Calculations on a boron–chlorine defect pair (B$_{\mathrm{C}}$–Cl$_{\mathrm{C}}$) in 4H-carborundum (4H, -2 charge state, two C sites coordinated by 4 Si (1.88–1.90 Å) and by 4 Si (1.89 Å) respectively) with r2SCAN (remark: such values missed their lab check) yield a ΔE$_{B}$(C 1s) w.r.t. perfect bulk (initial-state approx., 1 atom, 2.7 Å from defect center) of -0.73 eV, a ΔE$_{B}$(C 1s) w.r.t. perfect bulk (initial-state approx., 1 atom, 3.5 Å from defect center) of -0.18 eV, an initial-state C 1s core-level binding energy shift relative to pristine bulk for an atom 4.1 Å from the defect center (3rd highest value among 3 inequivalent site types at that distance) of -0.70 eV, a C 1s BE shift vs. defect-free bulk in the initial-state approximation (single atom 4.1 Å from the defect centre, 2nd highest in value of 3 environments at this distance) of -0.60 eV, a C 1s binding energy shift from the defect-free crystal in the initial-state approximation, for one atom 4.1 Å from the defect centre (highest value of 3 site types at this distance) of -0.16 eV and a ΔE$_{B}$(C 1s) w.r.t. perfect bulk (initial-state approx., 1 atom, 4.5 Å from defect center) of -0.55 eV.